Simulation summary

We ran PBEsol on KYO2 (P63/mmc) (at 10 GPa) and found that its G$_{VRH}$ is 66.02 GPa, its VRH-averaged elastic modulus E is 169.6 GPa, its stiffness matrix element C11 is 251.6 GPa, its stiffness matrix element C12 is 94.85 GPa and its stiffness matrix element C13 is 74.82 GPa.
We ran PET-OMAD-S (machine-learned potential) on ordered Ga$_{0.2}$Al$_{0.8}$As (I$\bar{4}$m2, tetragonal) and found that its G$_{VRH}$ is 36.65 GPa, its VRH-averaged elastic modulus E is 92.89 GPa, its ν$_H$ is 0.267, its Vickers hardness (empirical model) is 5.534 GPa, its longitudinal sound speed in the polycrystalline material is 5.364 km s⁻¹ and its transverse sound velocity v$_t$ of the polycrystalline aggregate is 3.023 km s⁻¹.
When Pd$_6$RuZn (P4/mmm, tetragonal) is calculated with MACE-MPA-0 (machine-learned potential), the G$_{VRH}$ is 64.02 GPa, the VRH-averaged elastic modulus E is 169.8 GPa, the stiffness matrix element C11 is 213.0 GPa, the stiffness matrix element C12 is 143.4 GPa, the stiffness matrix element C13 is 135.3 GPa and the stiffness matrix element C33 is 208.1 GPa.
We ran MACE-MPA-0 (machine-learned potential) on MgMo$_5$S$_8$ (F$\bar{4}$3m, cubic) (in the unit cell of MgMo$_5$Se$_8$) and found that its G$_{VRH}$ is 14.66 GPa, its VRH-averaged elastic modulus E is 38.09 GPa, its stiffness matrix element C11 is 49.13 GPa, its stiffness matrix element C12 is 22.79 GPa, its stiffness matrix element C44 is 15.75 GPa and its ν$_H$ is 0.299.
When As$_3$B$_4$Ga$_2$Sb$_3$ (P3m1, trigonal) is calculated with PET-OMAD-S+D3(BJ) (machine-learned potential), the G$_{VRH}$ is 56.70 GPa, the VRH-averaged elastic modulus E is 141.6 GPa, the stiffness matrix element C11 is 176.1 GPa, the stiffness matrix element C12 is 54.89 GPa, the stiffness matrix element C13 is 42.88 GPa and the stiffness matrix element C33 is 210.7 GPa.
We ran PET-MAD-S 1.6 (machine-learned potential) on ordered BeGeP$_{1.5}$As$_{0.5}$ (C2, monoclinic) and found that its G$_{VRH}$ is 59.43 GPa, its VRH-averaged elastic modulus E is 142.6 GPa, its ν$_H$ is 0.200, its longitudinal sound speed in the polycrystalline material is 6.465 km s⁻¹, its transverse sound velocity v$_t$ of the polycrystalline aggregate is 3.960 km s⁻¹ and its θ$_D$ from the mean sound velocity is 495.4 K.
We ran r2SCAN on ordered Rb$_{0.5}$K$_{0.5}$LiCdTe$_2$ (C222, orthorhombic) and found that its G$_{VRH}$ is 9.11 GPa, its VRH-averaged elastic modulus E is 23.74 GPa, its ν$_H$ is 0.303, its longitudinal sound speed in the polycrystalline material is 2.674 km s⁻¹ and its transverse sound velocity v$_t$ of the polycrystalline aggregate is 1.421 km s⁻¹.
We ran PET-OMAD-S (machine-learned potential) on GeIn$_4$Mg$_4$ (Cm, monoclinic) and found that its G$_{VRH}$ is 11.51 GPa, its VRH-averaged elastic modulus E is 31.62 GPa, its ν$_H$ is 0.373, its longitudinal sound speed in the polycrystalline material is 3.319 km s⁻¹, its transverse sound velocity v$_t$ of the polycrystalline aggregate is 1.492 km s⁻¹ and its θ$_D$ from the mean sound velocity is 177.6 K.
We ran PET-OMat-S (machine-learned potential) on BiCoTi$_3$ (P2$_1$/m, monoclinic) and found that its G$_{VRH}$ is 36.01 GPa, its VRH-averaged elastic modulus E is 95.23 GPa, its ν$_H$ is 0.322, its longitudinal sound speed in the polycrystalline material is 4.287 km s⁻¹, its transverse sound velocity v$_t$ of the polycrystalline aggregate is 2.196 km s⁻¹ and its θ$_D$ from the mean sound velocity is 277.9 K.
When As$_4$Ga$_2$In$_3$N (Cm, monoclinic) is calculated with PET-OMAD-S (machine-learned potential), the G$_{VRH}$ is 31.30 GPa, the VRH-averaged elastic modulus E is 81.18 GPa, the ν$_H$ is 0.297, the Vickers hardness (empirical model) is 4.727 GPa, the longitudinal sound speed in the polycrystalline material is 4.337 km s⁻¹ and the transverse sound velocity v$_t$ of the polycrystalline aggregate is 2.332 km s⁻¹.
When ordered Ba$_{0.5}$Sr$_{0.5}$CuSF (P4mm, tetragonal) is calculated with LDA, the G$_{VRH}$ is 41.92 GPa, the VRH-averaged elastic modulus E is 108.7 GPa, the stiffness matrix element C11 is 157.4 GPa, the stiffness matrix element C12 is 46.76 GPa and the stiffness matrix element C13 is 69.03 GPa.
We ran PET-OMat-S (machine-learned potential) on AuCdPd$_2$Zn (Cmcm, orthorhombic) and found that its G$_{VRH}$ is 33.71 GPa, its VRH-averaged elastic modulus E is 92.14 GPa, its ν$_H$ is 0.367, its longitudinal sound speed in the polycrystalline material is 3.682 km s⁻¹, its transverse sound velocity v$_t$ of the polycrystalline aggregate is 1.689 km s⁻¹ and its θ$_D$ from the mean sound velocity is 222.5 K.
When MoPd$_7$ (P$\bar{6}$m2, hexagonal) is calculated with SevenNet-l3i5 (machine-learned potential), the G$_{VRH}$ is 46.70 GPa, the VRH-averaged elastic modulus E is 128.6 GPa, the stiffness matrix element C11 is 240.1 GPa, the stiffness matrix element C12 is 153.6 GPa, the stiffness matrix element C13 is 126.9 GPa and the stiffness matrix element C33 is 279.7 GPa.
We ran SevenNet-0+D3(BJ) (machine-learned potential) on BiInS$_3$Sb$_2$Te$_3$ (Cm, monoclinic) (Cm configuration, 100% heteroatomic pairs) and found that its G$_{VRH}$ is 10.55 GPa, its VRH-averaged elastic modulus E is 28.48 GPa, its Γ-point frequency of the computational cell's topmost phonon branch is 243.4 cm^-1, its energy per atom referenced to the Pm atomic arrangement is -0.112 meV/atom and its ν$_H$ is 0.350.
We ran SevenNet-l3i5 (machine-learned potential) on FeNi$_2$S$_4$ (C2/m, monoclinic) (remark: doubtful: the cell is unstable against strain in DFT) and found that its G$_{VRH}$ is 26.71 GPa, its VRH-averaged elastic modulus E is 73.38 GPa, its ν$_H$ is 0.374, its longitudinal sound speed in the polycrystalline material is 5.079 km s⁻¹, its transverse sound velocity v$_t$ of the polycrystalline aggregate is 2.280 km s⁻¹ and its θ$_D$ from the mean sound velocity is 318.3 K.
When C$_2$SiTi$_3$V (Cmcm, orthorhombic) is calculated with PET-MAD-S 1.6 (machine-learned potential), the G$_{VRH}$ is 125.2 GPa, the VRH-averaged elastic modulus E is 305.4 GPa, the ν$_H$ is 0.220, the longitudinal sound speed in the polycrystalline material is 8.518 km s⁻¹, the transverse sound velocity v$_t$ of the polycrystalline aggregate is 5.104 km s⁻¹ and the θ$_D$ from the mean sound velocity is 730.7 K.